First-principles data

compound; symmetry; system; theory; remark; minimum swap energy ΔE_swap over pairs of unlike atoms [eV]
Y6AgS4 (yttrium silver sulfide); Cmcm, orthorhombic; -; DFT (r2SCAN); another defect is cheaper; 3.27
ordered CoGa0.5Al0.5; P4/mmm, tetragonal; -; DFT (r2SCAN); -; 0.04
LiZr2N3 (lithium zirconium nitride); Cmcm, orthorhombic; -; DFT (r2SCAN); -; 0.34
SrRhBi intermetallic; Pnma, orthorhombic; elements: metals; DFT (r2SCAN); another defect is cheaper; 1.77
olivine-type Mg2GeSe4; -; -; DFT (r2SCAN); -; 1.90
La3RuSn; Pm; -; DFT (r2SCAN); another defect is cheaper; 1.27
CaAl2; Imma; elements: metals; DFT (r2SCAN); -; 2.69
L12 Fe3Ge; -; elements: metals; DFT (r2SCAN); -; 1.81
AgHg2InSe4 (silver mercury indium selenide); I-42m, tetragonal; elements: metals; r2SCAN+rVV10; -; 0.15
chalcopyrite CdGeP2; I-42d, tetragonal; -; r2SCAN+rVV10; -; 1.62
Ca3Rh2Sb3; Cmcm; -; DFT (r2SCAN); another defect is cheaper; 2.41
Mg3InGaO6 (magnesium indium gallium oxide); R3m, rhombohedral; -; DFT (r2SCAN); -; -0.64